Crystal  Case  Method  Remark  Mean absolute ⁶⁷Zn quadrupolar coupling constant C_Q over 9 sites where that atom is Zn [MHz]  Smallest absolute ⁶⁷Zn NQCC (C_Q) of 9 sites with Zn in that position [MHz]  Highest absolute value of C_Q(⁶⁷Zn) across 9 Zn-occupied sites [MHz]  SD (1σ) of abs(C_Q) for ⁶⁷Zn over 9 Zn sites [MHz]  Average magnitude of C_Q(⁷¹Ga) over 10 such Ga sites [MHz]  ⁷¹Ga QCC magnitude (C_Q), min. of 10 sites where the metal is Ga [MHz]
InGaZnO4 quenched into the amorphous state at 3 K ps⁻¹  nearest metal to an H on metal at an O vacancy holding one H (charge +1)  DFT (r2SCAN)  such values missed their lab check; a learned potential made the glass; some sites include a lasting rearrangement of the glass  22.4  9.8  29.7  6.1  16.1  10.0